gallium zinc oxide (amorphous, 5 Ga per 1 Zn), Ga atom (bonded to 6 O; 3.66 Å from the defect) at an O vacancy with one H 2.8 Å away (charge -1; as H on metal; the missing O was bonded to 3 Ga; the metals nearest to the vacant site are Ga at 1.5 Å, Ga at 1.6 Å, Ga at 2.3 Å, Ga at 2.9 Å and Ga at 3.1 Å) by HSE06 on r2SCAN geometries (remark: such values missed their lab check; a learned potential made the glass; metals trap two of the electrons) -> ⁷¹Ga quadrupolar coupling constant C_Q -21.8 MHz
a-Ga$_{2}$O$_{3}$, Ga atom (bonded to 4 O; 3.95 Å from the defect) at interstitial H (charge -1; as a hydroxyl; nearest metals Ga at 2.4 Å, Ga at 2.4 Å, Ga at 2.5 Å, Ga at 3.0 Å and Ga at 3.2 Å) by HSE06 on r2SCAN geometries (remark: such values missed their lab check; a learned potential made the glass; metals trap two of the electrons) -> ⁷¹Ga quadrupolar coupling constant C_Q 21.2 MHz
gallium zinc oxide (amorphous, 1 Ga per 1 Zn), Ga atom (bonded to 4 O; 3.45 Å from the defect) at an O vacancy holding one H (charge -1; as H on metal; the missing O was bonded to 2 Ga and 1 Zn; nearest metals Ga at 1.2 Å, Ga at 1.8 Å, Zn at 2.1 Å, Ga at 3.4 Å and Ga at 3.7 Å) by DFT (r2SCAN) (remark: such values missed their lab check; a learned potential made the glass; metals trap two of the electrons) -> ⁷¹Ga quadrupolar coupling constant C_Q 12.1 MHz, EFG tensor asymmetry 0.48
gallium zinc oxide (amorphous, 2 Ga per 1 Zn), Ga atom (with a share of the trapped electrons; neighbours O at 1.87, 1.90 and 1.96 Å; nearest metal Zn at 2.71 Å; 2.79 Å from the defect) at interstitial H (charge -1; as a hydroxyl; nearest metals Zn at 2.3 Å, Ga at 2.4 Å, Ga at 2.5 Å, Ga at 2.7 Å and Ga at 2.8 Å) by LAK on r2SCAN geometries (remark: such values missed their lab check; a learned potential made the glass; metals trap two of the electrons; includes a lasting rearrangement of the glass; the sign means little, as η is near 1) -> ⁷¹Ga quadrupolar coupling constant C_Q 16.1 MHz, EFG tensor asymmetry 0.93
indium gallium oxide (amorphous, 1 In per 2 Ga), Ga atom (neighbours O at 1.83, 1.83 and 1.84 Å; H at 1.60 Å; nearest metal Ga at 3.10 Å; 1.6 Å from the defect) at an O vacancy holding one H (charge +1; as H on metal; the missing O was bonded to 1 In and 2 Ga; nearest metals Ga at 1.7 Å, In at 2.0 Å, Ga at 2.6 Å, Ga at 3.3 Å and In at 3.4 Å) by HSE06 on r2SCAN geometries (remark: such values missed their lab check; a learned potential made the glass) -> ⁷¹Ga quadrupolar coupling constant C_Q -10.0 MHz, EFG tensor asymmetry 0.49
indium gallium oxide (amorphous, 2 In per 1 Ga), Ga atom (bonded to 4 O; 2.15 Å from the defect) at an O vacancy with one H 2.6 Å away (charge -1; as H on metal; the missing O was bonded to 2 In and 1 Ga; the metals nearest to the vacant site are In at 1.4 Å, In at 1.9 Å, Ga at 2.2 Å, In at 3.4 Å and In at 3.4 Å) by DFT (r2SCAN) (remark: such values missed their lab check; a learned potential made the glass; metals trap two of the electrons, and in HSE06 such forms are almost never as stable as charge +1) -> ⁷¹Ga quadrupolar coupling constant C_Q -8.0 MHz, EFG tensor asymmetry 0.61
amorphous In-Ga-Zn-O (In:Ga:Zn = 1:2:1), Ga atom (bonded to 5 O; 3.70 Å from the defect) at interstitial H (charge -1; as a hydroxyl; nearest metals Zn at 2.2 Å, Ga at 2.2 Å, In at 2.7 Å, Zn at 2.8 Å and Ga at 3.1 Å) by HSE06 on r2SCAN geometries (remark: such values missed their lab check; a learned potential made the glass; metals trap two of the electrons, and in HSE06 such forms are almost never as stable as charge +1) -> ⁷¹Ga quadrupolar coupling constant C_Q 20.0 MHz
amorphous In-Ga-Zn-O (In:Ga:Zn = 2:3:1), Ga atom (bonded to 4 O at 1.81 to 1.86 Å), defect-free, quenched sample 3 by LAK on r2SCAN geometries (remark: such values missed their lab check; a learned potential made the glass) -> ⁷¹Ga quadrupolar coupling constant C_Q 23.1 MHz